First-principles data

According to DD-PBE0 on HSE06 geometries, a palladium atom occupying a magnesium lattice site in rock salt magnesia (charge -1, spin 1/2, about D4h symmetry) has an integrated spin density summed over all Mg sites of 0.00 electrons, an integrated spin density summed over all O sites of 0.20 electrons and an integrated spin density summed over all Pd sites of 0.80 electrons.